DFT results

[PBEsol] Fe2YB2 (I4/mmm, #139): density = 6.23 g/cm³, DOS(EF) = 0.59 per eV per atom
[r2SCAN] MnHfB4 (P6/mmm, #191): V/N = 8.9 Å^3/atom
[r2SCAN] TiSe3 (P21/m), temperature: 600, doping: 21: computed CBM − VBM energy difference with spin-orbit interaction (negative for overlap) = 0.14 eV
[r2SCAN] Ca4Ge3Si2O14 (P321, #150) (remark: without LO-TO splitting): highest-frequency Γ mode without LO–TO splitting = 1016 cm-1
[r2SCAN] PtMg2Sb (Fm-3m, #225): computed band gap = 0.00 eV
[PBEsol] TiP2 (titanium diphosphide) (Pnma, #62): formation energy from the elements = -0.96 eV per atom
[r2SCAN+rVV10] HfHgS3 (C2/m, #12): lowest optical phonon frequency = -30 cm-1, ω_max(Γ) with LO–TO splitting = 411 cm-1
[r2SCAN+rVV10] Pb3Br2Cl4 (P212121, #19): formation energy from the elements = -1.34 eV per atom
[r2SCAN+rVV10] SrKPSe3S (Pnma, #62): V/N = 28.6 Å^3/atom
[r2SCAN+U] AlNiF6 (R-3, #148): formation energy from the elements = -2.83 eV per atom
[r2SCAN] MgBa7 (P4/mmm, #123): V/N = 61.4 Å^3/atom
[PBEsol] BaAl2Si2O8 (barium aluminum silicate) (P-3c1, #165): computed smallest direct gap = 4.83 eV